Computed values

1. Ag3SnP7 [P21/m], (100) surface plane, outermost layer Ag2Sn, subsurface 3 P: r2SCAN direction-averaged surface stress (tensile positive) 0.0 N/m
2. BaYF5 [C2/c], (010) surface plane, outermost layer 2 F, subsurface Ba: r2SCAN direction-averaged surface stress (tensile positive) 0.3 N/m
3. ScMn2BC [Cmcm], (100) surface plane, outermost layer ScMn2BC, subsurface ScMn2BC: r2SCAN direction-averaged surface stress (tensile positive) 0.2 N/m
4. Fe3Ir [Fm-3m], (100) surface plane, outermost layer half a plane of Fe, subsurface FeIr: r2SCAN direction-averaged surface stress (tensile positive) 2.2 N/m
5. β-MoO3, (010) surface plane, outermost layer O, subsurface half a plane of O and Mo: r2SCAN direction-averaged surface stress (tensile positive) 1.2 N/m
6. pyrite-type PbO2, (111) surface plane, outermost layer 3 O, subsurface Pb4O2: r2SCAN direction-averaged surface stress (tensile positive) 3.0 N/m
7. Co3Al2Si [P4/mmm], (103) surface, ending in Co3Al2Si over Co3Al2Si: r2SCAN direction-averaged surface stress (tensile positive) 2.9 N/m
8. AgBS2 [C2/c], (11-1) surface plane, outermost layer S, subsurface Ag: r²SCAN+rVV10 direction-averaged surface stress (tensile positive) 0.1 N/m
9. ScCu2Si2 [I4/mmm], (001) surface plane, outermost layer half a plane of Sc, subsurface Si: r2SCAN direction-averaged surface stress (tensile positive) 1.3 N/m
10. TlMo3Se3 [P63/m], (21-30) surface plane, outermost layer Se, subsurface half a plane of Mo2Se4, Tl, 2 Mo, Se and 2 Mo: r2SCAN direction-averaged surface stress (tensile positive) 0.1 N/m
11. ScMgCo4 [F-43m], (100) surface plane, outermost layer half a plane of Mg, subsurface 2 Co: r2SCAN direction-averaged surface stress (tensile positive) 1.9 N/m
12. Ag2NiCr3Se8 [R-3m], (10-11) surface plane, outermost layer half a plane of Cr, subsurface Ag: r2SCAN direction-averaged surface stress (tensile positive) 0.5 N/m
13. La2Ga2Te [R-3m], (01-15) surface plane, outermost layer Ga, subsurface La: r²SCAN+rVV10 direction-averaged surface stress (tensile positive) 0.8 N/m
14. L12 ScRh3, (111) surface plane, outermost layer ScRh3, subsurface ScRh3: r2SCAN direction-averaged surface stress (tensile positive) 1.9 N/m
15. Li2AuSn2 [I41/amd], (001) surface, ending in half a plane of Au over LiSn: r2SCAN direction-averaged surface stress (tensile positive) 0.4 N/m
16. Ag6BiF12 [P-1], (001) surface plane, outermost layer F, subsurface Ag and F: r2SCAN direction-averaged surface stress (tensile positive) -0.7 N/m